Q: What does HSE06 give for H in an interstitial position in CsLiCN₂ (space group P2/c)?
A: The (+1/−1) CTL above the VBM is 2.27 eV and the (+1/−1) CTL below the CBM is 1.75 eV.

Task: estimate the r2SCAN+rVV10 with HSE06 band edges result for a F-for-Se substitution in AgCuCdSnSe₄ (space group I-4) (remark: further charges may be stable).
Answer: (+1/−1) CTL above the VBM 0.55 eV and (+1/−1) CTL below the CBM 0.06 eV